First-principles data

DFT (r2SCAN) predicts that ordered RhSb₀.₅As₀.₅ (Pmn2₁) has a nearest neighbours (Rh–As) of 2.46 Å and a nearest neighbours (Rh–Sb) of 2.59 Å.